Simulation summary

Task: estimate the transition-state theory on r²SCAN+rVV10 result for tricarbonyl(1,3-cyclohexadiene)ruthenium adsorbed on a full inhibitor layer of 3-hexyne (bound by hexyne → C6H9* + ½ H2; 2.7 per nm²), less one molecule per cell, on bare Cu(111) surface (lateral cell area 1.48 nm², under 10 Pa of gas) (remark: not checked against measurements; the inhibitors move aside, over an unknown barrier; with estimated vibrations).
Answer: log10 of the equilibrium fractional coverage by the intact molecule at 250 °C, ignoring reactions -6.7

Q: What does transition-state theory on rev-vdW-DF2//r²SCAN+rVV10 give for tetrakis(dimethylamido)hafnium adsorbed on a full inhibitor layer of butylphosphonic acid (bound by BuPO3H2 + OH* → PC4H10O3* + H2O; 3.4 per nm²) on native oxide of molybdenum, modeled as amorphous MoO₃ with 4.1 OH per nm² (lateral cell area 1.46 nm², under 10 Pa of gas) (remark: not checked against measurements; its electronic state is in doubt; one patch of a glass that a learned potential made; with estimated vibrations)?
A: The log10 of the equilibrium fractional coverage by the intact molecule at 250 °C, ignoring reactions is -8.1.